[r2SCAN+rVV10] hydrogen-passivated Si0.5Ge0.5(100)-2×1 surface with a single H bonded to every dimer atom, etch step (*Ge)Si(OH)3 + H2O(g) → *GeH + Si(OH)4(g) (H2O breaking the last Si-Ge back bond; once the site has reacted with 2 H2O), initial d(Si-O) = 1.63, 1.64, 1.64 Å and d(Si-Ge) = 2.39 Å at the reacting Si, 2.39 Å bond broken, cell area 1.22 nm² (remark: one random arrangement of the alloy): dipole change Δμ per cell along the outward surface normal (TS minus starting surface) = 0.22 e Å, Hirshfeld charge on the reacting Ge atom at the transition state = -0.04 e, Hirshfeld charge on the reacting Si atom at the transition state = 0.48 e, Hirshfeld charge on the reacting O atom at the transition state = -0.13 e, Hirshfeld charge on the reacting H atom at the transition state = 0.13 e
[r2SCAN+rVV10] SiO2 (amorphous, OH surface density 4.1/nm²), etch step (*O)2SiF2 + COF2(g) → (*O)SiF3 + *OCOF (COF2 breaking the Si-O back bond; once the site has reacted with 1 HF), 1.45 nm² slab cell, reaction at the Si with starting bonds of 1.57 and 1.58 Å to F and 1.59 and 1.61 Å to O, of which the 1.61 Å one is cleaved (remark: one patch of a glass that a learned potential made; one site of one small amorphous model; the surface is metastable, as it has a lower form): μ⊥(products adsorbed) − μ⊥(initial surface) per cell, positive toward the vacuum = -0.44 e Å
[r2SCAN+rVV10] Si(110), with one H on each top Si atom, etch step (*Si)(*SiH)2SiH + H2O(g) → (*Si)(*SiH)2Si(OH) + H2(g) (H2O replacing H), 1.25 nm² cell: dipole change Δμ per cell along the outward surface normal (TS minus starting surface) = 0.08 e Å, Hirshfeld charge on the reacting Si atom at the transition state = 0.13 e, Hirshfeld charge on the reacting O atom at the transition state = -0.17 e, outward surface dipole change per cell from before to after the step, with any gas-phase product removed = -0.06 e Å
[r2SCAN+rVV10] β-Si3N4(0001) with NH2 and NH coverages of 6.0 and 6.0 nm⁻², etch step (*N)2(*NH)SiF + H2O(g) → (*N)2SiF(OH)···*NH2 (H2O adding across the Si-N back bond (to *NH); biaxially strained by +2%), in-plane cell area of 1.56 nm²: μ⊥(products adsorbed) − μ⊥(initial surface) per cell, positive toward the vacuum = 0.07 e Å